DFT results

GeSi3 (space group C2/m), at 3 GPa by HSE06@PBE => calculated E_g (direct) 1.414 eV
Ge2SbScSe5, sheet, +2% biaxial strain in its plane by hybrid DFT (HSE06) => calculated E_g (direct) 0.937 eV
Mo2SeTe3 (space group Imm2), +1% biaxial strain in the (010) plane by DFT (LDA) => calculated E_g (direct) 0.866 eV
orthorhombic ordered CuIn0.5Al0.5O2 (space group Imm2, orthorhombic), (100) biaxial strain, ε = -1% by DFT (r2SCAN) => calculated E_g (direct) 1.377 eV
rhombohedral ordered In0.5Al0.5N (space group R-3m, rhombohedral) by HSE06@PBE => calculated E_g (direct) 3.519 eV; vs measured: In0.5Al0.5N (alloy, wurtzite, P63mc): optical gap = 2.56 eV (film, sputtered on sapphire, degenerate n-type 10^20-10^21 cm-3, Burstein-Moss shifted)
trigonal Lu2Ge2O5 (space group P-3m1, trigonal) by PW91 => calculated E_g (direct) 0.897 eV
rhombohedral PbGeP2 (space group R3m, rhombohedral) by DFT (PBE) => calculated E_g (direct) 0.296 eV
Zn2SSe (space group Cm) by HSE06@PBE => calculated E_g (direct) 2.765 eV
PbSe (lead monoselenide), free-standing 2D crystal by HSEsol => calculated E_g (direct) 2.631 eV
2H-PbI2 (space group P-3m1) by GW (G0W0@PBE) => calculated E_g (direct) 3.065 eV; vs measured: band gap = 2.6 eV (300 K)
monoclinic ordered Ga0.25Al0.75As0.75Sb0.25 (space group Cm, monoclinic) by HSE06@PBE => calculated E_g (direct) 1.710 eV
cubic double perovskite Sr2ZnMoO6, (110) biaxial strain, ε = +2.25% by GLLB-SC => calculated E_g (direct) 3.988 eV